an extra Cl atom in amorphous W2C, mean over cells / r²SCAN on a learned potential's geometries (remark: a learned potential made the glass) / mean jump distance along the easiest infinite diffusion path 1.2 angstrom